Simulation summary

According to r2SCAN, a phosphorus-for-nitrogen substitution next to a beryllium interstitial defect (P_N–Be_i) in wurtzite GaN (charge +2, atom: Ga with 3 N at 1.89 to 2.03 Å, 1 P at 2.20 Å and 1 Be at 2.59 Å, 2.2 Å from the defect) has a Ga Bader charge q (ground state) of 1.41 e and a change in Ga Bader charge relative to the perfect crystal of -0.20 e.
At the r2SCAN level, Cd on Ga's site next to a vacancy of Ga in zinc-blende GaP [F-43m] (charge -2) shows an average Bader charge of 2 Ga atoms 4.2 Å from the defect center of 0.77 e, a net Bader charge of one phosphorus atom located 4.2 Å from the centre of the defect of -0.80 e, an average Bader charge of 2 Ga atoms 4.9 Å from the defect center of 0.77 e and a net Bader charge of one gallium atom located 5.3 Å from the centre of the defect of 0.79 e.